{"compound": "NO adsorbed on bare monoclinic ZrO2(-111)", "system": "coverage 0.75 per nm², intact", "method": "rev-vdW-DF2//r²SCAN+rVV10", "remark": "not checked against measurements", "E_slab+ads − E_slab − E_ads,free [eV]": -0.49}